First-principles data

## RhAl (rhodium aluminide) in Pm-3m, No. 221, vacancy-mediated migration of Ti, substituting for Al, as a complex with a vacant Al site
RPBE on r2SCAN geometries results
remark: not checked against measurements; activation energies built on it missed their lab check
migration barrier in all three dimensions: 2.54 eV
highest transition-state energy among the impurity hops, referenced to the ground-state impurity–vacancy complex: 2.54 eV

## Al in Fm-3m, Ga migration by the vacancy mechanism, on Al's site, paired with a vacancy of Al
RPBE on r2SCAN geometries results
remark: not checked against measurements
migration barrier in all three dimensions: 0.61 eV
highest transition-state energy among the impurity hops, referenced to the ground-state impurity–vacancy complex: 0.35 eV
solute–vacancy binding energy (positive = attractive): 0.08 eV